monoclinic C$_{12}$H$_{10}$Br$_2$ [No. 15] by r²SCAN+rVV10 => second-order elastic constant C$_{46}$ -2.5 GPa